* NaC [Immm]: WC formation energy per atom 0.31 eV atom⁻¹ [observed: Na2C2 (I41/acd): formation enthalpy 4.1 kcal/mol]
* MgLa4Cu [P4/mmm]: DFT-r2SCAN formation energy per atom -0.05 eV atom⁻¹